DFT results

We ran r2SCAN on a (130)-oriented surface of VCr2C in #63 (spin-paired calculation) and found that its work function φ is 4.7 eV. We ran HSE06 on YAP (YAlO3) and found that its Heyd–Scuseria–Ernzerhof (HSE06) bulk modulus B is 210 GPa, its shear modulus calculated with the HSE06 hybrid functional is 125 GPa and its Young's modulus E from the HSE06 hybrid functional is 314 GPa. Measurements on it find a bulk modulus of 192 GPa.